First-principles data

monoclinic Pa2S5 (space group C2/c) by r2SCAN meta-GGA → average electron effective mass 6.10 mₑ
monoclinic Ba2Fe2As2N (space group C2/m) by r2SCAN meta-GGA → average electron effective mass 1.40 mₑ
monoclinic NaGeVS3 (space group P21/m) by r2SCAN+rVV10 → average electron effective mass 4.10 mₑ
CeWO5 (space group C2/c) by r2SCAN meta-GGA → average electron effective mass 2.00 mₑ
trigonal NpTiI6 (space group P-31m) by r2SCAN+U+rVV10 → average electron effective mass 3.80 mₑ
monoclinic Sr2Ca3Sb4 (space group P21/c) by r2SCAN+rVV10 → average electron effective mass 0.75 mₑ
tetragonal Tl2SrTa2O7 (space group I4/mmm) by r2SCAN meta-GGA → average electron effective mass 0.47 mₑ
tetragonal MgBeTe2 (space group P-4m2) by r2SCAN+rVV10 → average electron effective mass 0.54 mₑ
C4H12N2O8P2Zn2 (space group P-1) by r2SCAN+rVV10 → average electron effective mass 0.79 mₑ
trigonal TlNi2S3 (space group P-3m1) by r2SCAN meta-GGA → average electron effective mass 0.53 mₑ
triclinic C9H6O8Pb2 (space group P-1) by r2SCAN+rVV10 → average electron effective mass 4.00 mₑ
monoclinic SrPH (space group P21/m) by r2SCAN meta-GGA → average electron effective mass 0.43 mₑ